Calculated properties

1. heavily doped InP (F-43m) with 1.56% substitution of In by Be ([Be] = 3.1×10²⁰ cm⁻³), periodic dopant array, charge state q = 0, cell fixed to the undoped r2SCAN+rVV10 lattice, no SOC: TASK on r2SCAN geometries (remark: not checked against measurements) M_rms·V_cell for dopant scattering of holes (q = 0.46 Å⁻¹, states 0.16 eV from Ev) 18 eV Å³
2. Si3Ge (P-4m2) with B on 6.25% of the Ge sites (7.5×10²⁰ cm⁻³), ordered alloy, periodic array of neutral dopants, at the undoped r2SCAN lattice, no spin-orbit coupling: TASK on r2SCAN geometries (remark: not checked against measurements) M_rms·V_cell for dopant scattering of holes (q = 0.57 Å⁻¹, states 0.32 eV from Ev) 39 eV Å³
3. In-doped Si (Fd-3m, 7.7×10²⁰ cm⁻³, 1.56 at.% substitutional In), neutral dopants in a periodic supercell, undoped r2SCAN lattice parameters, without SOC: TASK on r2SCAN geometries (remark: not checked against measurements) M_rms·V_cell for dopant scattering of holes (q = 0.58 Å⁻¹, states 0.29 eV from Ev) 130 eV Å³
4. GaAs (F-43m) at 6.25% Ge occupancy of the As site (1.4×10²¹ Ge atoms per cm³), neutral dopants in a periodic supercell, undoped r2SCAN lattice parameters, without SOC: DFT (r2SCAN) (remark: not checked against measurements) M_rms·V_cell for dopant scattering of holes (q = 0.78 Å⁻¹, states 0.29 eV from Ev) 100 eV Å³